Computed values

free-standing Hf₀.₅Zr₀.₅O₂ slab (parent phase: polar orthorhombic Pca21, orientation: (011), cation layers: 8), polar axis c, Hf and Zr in alternate planes, with 1 HF taken up on each face per 37 Å² cell | r²SCAN+rVV10 (remark: not checked against measurements; it may have no barrier to the lower form; only metastable) | distance between cation planes 1 and 2, counting from the positively polarised side 1.469 Å | distance between cation planes 2 and 3, counting from the positively polarised side 1.975 Å | distance between cation planes 3 and 4, counting from the positively polarised side 1.717 Å | distance between cation planes 4 and 5, counting from the positively polarised side 1.903 Å | distance between cation planes 5 and 6, counting from the positively polarised side 1.672 Å | distance between cation planes 6 and 7, counting from the positively polarised side 1.941 Å
a free-standing (111) film of 5 cation layers cut from polar orthorhombic (Pca21) ZrO2, polar axis c, with 1 × (O replaced by 2 F) on each face per 46 Å² cell | r²SCAN+rVV10 (remark: not checked against measurements; it may have no barrier to the lower form; only metastable) | distance between cation planes 1 and 2, counting from the positively polarised side 2.933 Å | distance between cation planes 2 and 3, counting from the positively polarised side 2.997 Å | distance between cation planes 3 and 4, counting from the positively polarised side 2.999 Å | distance between cation planes 4 and 5, counting from the positively polarised side 3.008 Å